According to MACE-MPA-0 (machine-learned potential), Hg3S2Te [I4/mmm] has a cell volume per atom of 24.6 Å3/atom.

At the PW91 level, NiAs-type ScTe [P63/mmc] shows a cell volume per atom of 25.6 Å3/atom.

According to HSE06 hybrid DFT, a two-dimensional structure of Hf1 Pt1 S2 Se2 has an E<sub>vac</sub> − E<sub>VBM</sub> of 5.92 eV.

At the DFT-LDA level, orthorhombic ordered Ge<sub>0.25</sub>Si<sub>0.75</sub> [Pmm2, #25] (P = 4 GPa) (remark: doubtful: the gap is so narrow that the bands may be inverted) shows a CBM effective mass of 0.32 m₀.

According to SevenNet-l3i5 (machine-learned potential), monoclinic Al1 O6 Rb6 Tl1 [Cm, #8] has a Voigt–Reuss–Hill shear modulus of 9.30 GPa and a Hill-averaged Young's modulus of 25.41 GPa.

According to r²SCAN+D3(BJ), trigonal S3 Sn1 Te1 W1 [P3m1, #156] has a unit-cell parameter a of 3.498 Å, a lattice parameter c of 12.57 Å, a calculated density of 6.561 g cm⁻³ and a mean nearest-neighbour (NN) spacing of 2.568 Å.

According to PET-OMat-S (machine-learned potential), Zr2AgC [P63/mmc] (-0.5% biaxial strain in the (0001) plane) has a total energy per atom referenced to zero strain of 0.577 meV per atom and a mean in-plane stress σ<sub>∥</sub> (positive = tensile) of -1.067 GPa.

At the DFT (PBEsol) level, tetragonal carbon dioxide (CO<sub>2</sub>) [P4<sub>2</sub>/mnm, #136] shows a frequency of the lowest Γ-point optical mode (negative values denote imaginary frequencies) of -627.8 1/cm.

At the r2SCAN meta-GGA level, GeHfSiO6 [P1] (remark: doubtful: it includes the strain energy of another functional's geometry) shows an enthalpy of formation of -2.79 eV per atom.

According to LAK, BaPbTi2O6 [P4/mmm] (-1.5% biaxial strain in the (001) plane) has a calculated minimum direct band gap of 2.578 eV.

According to DFT (PBEsol), HfGeSi4N8 [I-4] (+1.5% uniaxial strain along [001]) has a unit-cell parameter a of 6.705 Å, a lattice parameter c of 6.698 Å, a calculated density of 5.245 g cm⁻³, a mean nearest-neighbour (NN) spacing of 1.769 Å, a minimum first-shell distance around Hf of 1.997 Å and a largest Hf–ligand distance in the first coordination shell of 1.997 Å.

According to r²SCAN+rVV10, monoclinic Hf3 Se5 Te3 Zr1 [Pm, #6] has a cell volume per atom of 27.6 Å3/atom.

According to r2SCAN meta-GGA, SnSi2Ge3 [Imm2] (-1% uniaxial strain along [001]) has a unit-cell parameter a of 4.057 Å, a length of lattice vector b of 12.17 Å, a lattice parameter c of 5.679 Å, a calculated density of 4.652 g cm⁻³, a mean nearest-neighbour (NN) spacing of 2.428 Å and a minimum first-shell distance around Sn of 2.592 Å.

At the HSE06@PBE level, a two-dimensional structure of thallous oxide (Tl<sub>2</sub>O) (ε<sub>biax</sub> = -1.5% in plane) shows a calculated minimum direct band gap of 1.371 eV.

According to DFT-LDA, In2S3 [I41/amd] (-1% biaxial strain in the (001) plane) has a CBM effective mass of 0.15 m₀.

At the r²SCAN+rVV10 level, WMo3O12 [Pm] (+2.4% uniaxial strain along [100]) shows a hole conductivity effective mass (directional harmonic mean) of 1.801 m₀.